DFT results

perovskite SrTiO3:Mg,Nb (1 Mg_Ti + 2 Nb_Ti per 4 f.u.), stress-free P1 cell, most stable ordering found, pseudocubic frame with a ≤ b ≤ c by r²SCAN+rVV10 (remark: not checked against measurements; functionals disagree on how polar it is; omits the quantum motion that keeps real SrTiO3 non-polar; includes local shifts around the defects) → average Ti polar off-centering along a 0.023 Å, mean polar displacement Δ_Ti along b 0.071 Å, average polar displacement of Ti along c 0.081 Å